First-principles data

HSE06 run on Au₂CuPd₂Sn (#160), at the lattice parameters of Au₂CuIn₂Sn finished: theoretical band-gap energy = 0.00 eV
LDA run on InBiO4 (Cmmm), -0.75% biaxial strain in the (001) plane finished: theoretical band-gap energy = 0.00 eV
PBEsol run on RhCuGa₂ (#119), at the lattice parameters of CoCuGa₂ finished: theoretical band-gap energy = 0.00 eV
DSH+SOC run on LuSi₂NbO₈ (#82), at the lattice parameters of ScSi₂NbO₈ finished: theoretical band-gap energy = 5.47 eV